## YAgO2 [P6_3/mmc, no. 194], under 8 GPa pressure
SOGGA11-X results
computed band gap: 6.07 eV

## Ti3Co2Ga [P4/mmm, no. 123]
LDA results
density of states within about 0.2 eV of the Fermi level: 1.001 states/eV per atom

## ScTiCu4GaAl [P4/mmm]
HISS results
computed band gap: 0.00 eV

## Ta2VN3 [Ima2, no. 46]
HSE06 results
computed band gap: 0.00 eV

## Sc2SiGe [Pm, no. 6]
HSE06 results
density of states within about 0.4 eV of the Fermi level: 0.387 states/eV per atom
highest zone-centre vibration of the computed cell: 359.3 cm⁻¹
energy of mixing from ScSi and ScGe in the Cmcm structure: 7.970 meV/atom

## MgPt5 [Cmmm, no. 65], uniaxially strained by +0.75% along [100]
HISS results
density of states within about 0.2 eV of the Fermi level: 0.459 states/eV per atom

## V4SiTe8 [F-43m, no. 216]
optPBE-vdW results
density of states within about 0.4 eV of the Fermi level: 0.584 states/eV per atom
spin polarisation near the Fermi level: -26.61 %
largest spin moment on one atom: 1.098 μB

## MgHgPb2P4 [I-4, no. 82]
r2SCAN results
density: 5.924 g/cm³
mean distance to the nearest neighbour: 2.568 Å
lattice constant a: 5.988 Å
lattice constant c: 11.93 Å
mean distance from the Pb site to its 4 nearest neighbours: 2.624 Å